Calculated properties

| crystal | symmetry | case | theory | remark | ¹⁷⁷Hf isotropic hyperfine parameter a_iso [MHz] | ¹⁷⁷Hf dipolar HFC A_dip (A∥ = A_iso + 2A_dip) [MHz] |
|---|---|---|---|---|---|---|
| monoclinic HfO2 | P21/c | molybdenum at the hafnium position, charge +1, spin 1/2, about C1 symmetry, nucleus: Hf with 7 O at 2.03 to 2.24 Å, 3.29 Å from the atom with the most spin | r2SCAN on HSE06 geometries | hardly checked against measurements for such a metal; the isotropic part lacks core polarization | 9.08 | 0.47 |